{"compound": "dimerized Si0.5Ge0.5(100) (2×1) precovered with one H per dimer atom and loaded with an additional 0.8 HCl per nm²", "system": "recoil ejection of GeH2 from the surface, kick along the outward normal to the group GeH2 as a whole, which has 1 Ge-Si and 1 Ge-Ge bonds to the surface and whose Ge lies 1.76 Å below the highest atom, 1.22 nm² cell at 0 K", "method": "DFT-r2SCAN", "remark": "Bader's method divides the host's own bonds unreliably", "Bader charge of the kicked Ge (before the kick) [e]": 0.47, "mean Bader charge of the Ge bonded to it (before the kick) [e]": -0.12, "mean Bader charge of the Si bonded to it (before the kick) [e]": 0.19}